- NO adsorbed on bare rutile TiO2(110), coverage 0.87 per nm², intact: r2SCAN+rVV10 surface distortion energy 0.04 eV, adsorbate strain energy (distortion/interaction analysis) 0.01 eV, interaction energy of the deformed adsorbate and surface -0.60 eV, non-local van der Waals contribution to the adsorption energy -0.15 eV, ΔZPE of adsorption 0.04 eV, ω_max of the adsorbate (harmonic) 1976 cm-1
- N2 on bare beta-Ga2O3(010), coverage 0.73 per nm², intact: r2SCAN+rVV10 (remark: the surface is metastable, as it has a lower form) surface distortion energy 0.05 eV, adsorbate strain energy (distortion/interaction analysis) 0.00 eV, interaction energy of the deformed adsorbate and surface -0.45 eV, non-local van der Waals contribution to the adsorption energy -0.12 eV, ΔZPE of adsorption 0.04 eV, ω_max of the adsorbate (harmonic) 2436 cm-1